Simulation summary

formula & space group & system & method & remark & result \\
\hline
Mg3Mn2Ti5N10 & P21/m & - & r2SCAN & - & volume 9.6 Å³/atom \\
CuNb3O8 & P21/c & (001) surface, on: cation & r2SCAN & with the H2O split & adsorption energy of H2O on a metal or metalloid ion -1.23 eV; adsorption energy of CO on a metal or metalloid ion less that of H2O 0.08 eV \\
triclinic Fr2PbO2 & P-1 & - & r2SCAN & - & theoretical band gap 2.07 eV \\
orthorhombic MgBeGeO4 & Pnma & (001) slab & r2SCAN & - & surface energy 1.61 J/m2 \\